{"formula": "lanthanum nickel hydride (La₂NiH₆)", "sg": "Fm-3m", "xc": "r²SCAN", "cell volume per atom [Å³ per atom]": 11}
{"formula": "HgCaSrSbAs", "sg": "Cmc2₁", "xc": "r²SCAN", "cell volume per atom [Å³ per atom]": 30}
{"formula": "LiMgPd2Sb2", "sg": "I-42d", "xc": "r²SCAN", "cell volume per atom [Å³ per atom]": 20}
{"formula": "LaCuAl₃ intermetallic", "sg": "I4mm", "xc": "r2SCAN+rVV10", "cell volume per atom [Å³ per atom]": 19}